hexagonal BVC<sub>2</sub> [P6<sub>3</sub>mc, No. 186]
functional: RPBE
lowest zone-center optical phonon frequency (negative if imaginary): -36.87 cm-1

orthorhombic AsTaO<sub>4</sub> [Cmmm, No. 65]
functional: DFT (PBEsol)
lowest zone-center optical phonon frequency (negative if imaginary): -225.1 cm-1

trigonal Al<sub>2</sub>YN<sub>3</sub> [P-3m1, No. 164]
functional: DFT-LDA
lowest zone-center optical phonon frequency (negative if imaginary): 139.6 cm-1

MnPtNi2 [Pmm2]
functional: SevenNet-0 (machine-learned potential)
lowest zone-center optical phonon frequency (negative if imaginary): 30.48 cm-1

wurtzite LaN [P63mc]
functional: DFT (PBEsol)
lowest zone-center optical phonon frequency (negative if imaginary): 89.34 cm-1

orthorhombic MoCrO<sub>6</sub> [Pmm2, No. 25]
functional: SevenNet-l3i5 (machine-learned potential)
remark: doubtful: it relaxed to a cell whose proportions differ from the given one's by over 8%
lowest zone-center optical phonon frequency (negative if imaginary): -390.5 cm-1

L12 Pt<sub>3</sub>Cr [Pm-3m, No. 221]
functional: r2SCAN meta-GGA
lowest zone-center optical phonon frequency (negative if imaginary): 119.2 cm-1

trigonal Cd<sub>2</sub>PI [P3m1, No. 156], (0001) plane strained biaxially by -2.4%
functional: rev-vdW-DF2
lowest zone-center optical phonon frequency (negative if imaginary): 26.42 cm-1

trigonal Zn<sub>3</sub>Cd<sub>3</sub>SSe<sub>5</sub> [P3m1, No. 156]
functional: DFT (PBE)
lowest zone-center optical phonon frequency (negative if imaginary): 24.06 cm-1

tetragonal CoPdSi<sub>4</sub> [P4/mmm, No. 123]
functional: PET-OMat-S (machine-learned potential)
lowest zone-center optical phonon frequency (negative if imaginary): 127.9 cm-1

Pb3SSeTe [P3m1, no. 156]
functional: DFT-LDA
lowest zone-center optical phonon frequency (negative if imaginary): 51.69 cm-1

SnP [I4mm]
functional: PET-MAD-S 1.6 (machine-learned potential)
lowest zone-center optical phonon frequency (negative if imaginary): 204.8 cm-1

tetragonal ordered Ga<sub>0.5</sub>Al<sub>0.5</sub>Sb [P-4m2, No. 115], under 4 GPa
functional: PBEsol+D3(BJ)
lowest zone-center optical phonon frequency (negative if imaginary): 39.23 cm-1

1T-titanium(IV) selenide
functional: DFT-LDA
lowest zone-center optical phonon frequency (negative if imaginary): 143.3 cm-1

tetragonal Ga<sub>3</sub>Y<sub>2</sub>N<sub>5</sub> [I4/mmm, No. 139]
functional: DFT (PBEsol)
lowest zone-center optical phonon frequency (negative if imaginary): -291.8 cm-1

AsBiO4 [Cmcm]
functional: CHGNet 0.3.0 (machine-learned potential)
lowest zone-center optical phonon frequency (negative if imaginary): -102.0 cm-1